Calculations on a neutral Zr vacancy (8-fold site) in Zr3GeO8 in I-42m (24-atom cell) with DFT-r2SCAN yield a net μ_spin per cell of 4 μB and a largest local spin magnetic moment μ_spin of 0.551 μB.
With DFT-PBE, we obtain for N substituting for O (next to 2 Zr) in HfZrO4 in P-4m2 (1 in 16) a net μ_spin per cell of 1 μB.
Calculations on Br substituting for S (site 2 of 2) in KS in P-62m (5.56% Br) with DFT-PBE (remark: doubtful) yield a net μ_spin per cell of 0.492 μB and a largest local spin magnetic moment μ_spin of 0.191 μB.
With DFT-r2SCAN, we obtain for a neutral Cd vacancy in CdMgS2 in P3m1 (36-atom cell) a net μ_spin per cell of 2 μB and a largest local spin magnetic moment μ_spin of 0.267 μB.
Calculations on an Al-for-Ge substitution (site 1 of 2) in Ge2HfO8Zr in I-4m2 (on 1 of 6 sublattice sites) with DFT-PBE (remark: doubtful) yield a net μ_spin per cell of 0.000 μB and a largest local spin magnetic moment μ_spin of 0.000 μB.
Calculations on a Bi-for-Ti substitution (site 2 of 2) in BST 50/50 in R3m (dopant: Bi, 25%) with PBEsol+U (remark: doubtful) yield a net μ_spin per cell of 0.440 μB and a largest local spin magnetic moment μ_spin of 0.077 μB.
Calculations on a neutral vacant Al site in wurtzite aluminium nitride (48-atom supercell at +2.4% (0001) epitaxial strain) with PBE+D3(BJ) yield a net μ_spin per cell of 3 μB and a largest local spin magnetic moment μ_spin of 0.416 μB.
With DFT-r2SCAN, we obtain for a neutral vacant Mo site (next to 3 S and 3 Te) in a sheet of Mo4S3SeTe4 (supercell size: 36 atoms) (remark: doubtful) a net μ_spin per cell of 0.000 μB.
With DFT-HSE06, we obtain for a neutral vacant Sb site in As2Ga3Sb in P3m1 (supercell size: 24 atoms) (remark: doubtful) a net μ_spin per cell of 0.013 μB and a largest local spin magnetic moment μ_spin of 0.000 μB.
With DFT-PBEsol, we obtain for Cd substituting for In in InGaAlP3 in P3m1 (1 in 4) (remark: doubtful) a net μ_spin per cell of 0.000 μB and a largest local spin magnetic moment μ_spin of 0.000 μB.
Calculations on a neutral vacant Sc site (site 3 of 3) in InN6Sc5 in P-3m1 (supercell size: 48 atoms) with LAK (remark: doubtful: the moment doesn't fit the electron count, so bands are partly filled on this k-mesh) yield a net μ_spin per cell of 2.122 μB and a largest local spin magnetic moment μ_spin of 0.218 μB.
With DFT-PBEsol, we obtain for a neutral interstitial Li atom in As2K4Zn in R-3m (supercell size: 28 atoms) (remark: doubtful: the moment doesn't fit the electron count, so bands are partly filled on this k-mesh) a net μ_spin per cell of 0.750 μB and a largest local spin magnetic moment μ_spin of 0.024 μB.
With r2SCAN+D3(BJ), we obtain for an In-for-Sn substitution in S2Se2SnZr in P3m1 (on 1 of 4 sublattice sites) (remark: doubtful) a net μ_spin per cell of 0.000 μB and a largest local spin magnetic moment μ_spin of 0.000 μB.
Calculations on a neutral vacant Y site in F6LuY in P2/m (supercell size: 32 atoms) with DFT-PBEsol (remark: doubtful: the moment doesn't fit the electron count, so bands are partly filled on this k-mesh) yield a net μ_spin per cell of 2.839 μB and a largest local spin magnetic moment μ_spin of 0.455 μB.
With DFT-PBE, we obtain for a neutral Te-on-Bi antisite in a sheet of BiSbTe3 (35-atom cell) (remark: doubtful) a net μ_spin per cell of 0.494 μB and a largest local spin magnetic moment μ_spin of 0.078 μB.
Calculations on an Ag-for-Zn substitution (site 5 of 5) in Mg3O8Zn5 in P3m1 (on 1 of 15 sublattice sites) with DFT-PBE (remark: doubtful) yield a net μ_spin per cell of 0.358 μB and a largest local spin magnetic moment μ_spin of 0.110 μB.